Task: estimate the HSE06 on r2SCAN geometries result for an O atom (bonded to 3 In at 2.08 to 2.28 Å) in amorphous mixed oxide of indium, gallium and zinc in the atomic proportions 3:1:1 (quenched structure 2, no defects) (remark: such values missed their lab check; a learned potential made the glass).
Answer: quadrupole coupling C_Q of ¹⁷O 4.49 MHz

Q: What does r2SCAN on HSE06 geometries give for interstitial hafnium (Hf$_{i}$) in monoclinic hafnium oxide (charge +3, spin 1/2, about C1 symmetry, nucleus: Hf with 7 O at 2.06 to 2.19 Å, 3.28 Å from the atom with the most spin) (remark: hardly checked against measurements for such a metal; the orbital term is left out, and may be large; the isotropic part lacks core polarization)?
A: The isotropic ¹⁷⁷Hf hyperfine coupling a is 5.93 MHz and the axial ¹⁷⁷Hf hyperfine coupling b (A∥ = a + 2b) is 0.21 MHz.